When a (112̄1)-oriented surface of NbFeB (P6̄2m) is calculated with r2SCAN, the γ_surf is 3.06 J/m2.

When Na on La's site in weberite-type La3TaO7 (Cmcm) is calculated with r²SCAN, against HSE06's band edges, the EC − ED is 3.92 eV, the EA − EV is 1.08 eV and the deepest defect transition level, from the nearer of the VBM and CBM is 1.08 eV.

We ran r2SCAN on CuPdTe₄ (P2/m) and found that its shear modulus μ is 25 GPa and its Young's modulus of elasticity is 66 GPa.

We ran r²SCAN, initial state alone on KSi₂P₃ (C2/c) (element: Si) and found that its average Si 2p3/2 binding energy in the initial-state approximation is 99.42 eV and its span of 2p3/2 core-level energies over all silicon sites without final-state effects is 0.50 eV.

We ran MS2 on Sc₂NiAl₈ (P4/mmm) and found that its net magnetic moment μ is 0.00 μB/atom.

We ran r²SCAN+D4 on ScAsTe (P4/nmm) and found that its E_f is -1.11 eV/atom.

We ran r2SCAN on HfNi12Ga3 (P4/mmm) (remark: the magnetic order is undecided) and found that its net magnetic moment μ is 0.16 μB/atom.

When Cl at an interstitial site (Clᵢ) in ordered Sn₀.₁₂₅Ge₀.₈₇₅ (P4̄3m) is calculated with r2SCAN (remark: with the framework broken), the interstitial chlorine binding energy is -1.24 eV.

When Y₃GaO₆ (Cmc2₁) is calculated with r2SCAN, the electronic dielectric permittivity εel (r2SCAN meta-GGA) is 3.84.

When Cd₂Sn₂Sb₃As (C2) is calculated with r²SCAN+rVV10, the E_f is -0.08 eV/atom.

We ran r2SCAN on a (1 0 0)-oriented surface of In₃Al₈Sb₁₂As (P1) and found that its γ_surf is 0.45 J/m2.

When the (116) surface of ZrRhCu2 (I4/mmm) is calculated with r²SCAN+rVV10, the vacuum work function is 4.11 eV.